r2SCAN gives a N(O) center (site 2 of 3) in Ti2LaKO6 (No. 44) (1 out of 24) a total spin magnetic moment of the cell of 1 Bohr magnetons and a maximum spin magnetic moment on a single atom of 0.690 Bohr magnetons. r2SCAN predicts that a Cd(Zn) center (site 1 of 3) in Zn2HgO3 (No. 43) (1 out of 8) has a length of lattice vector a of 6.852 Å, a unit cell dimension b of 20.81 Å, a lattice parameter c of 9.283 Å, a ⟨d⟩ from the doped site to its 4 NNs of 2.201 Å and a relative change in volume per atom of 2.651 %.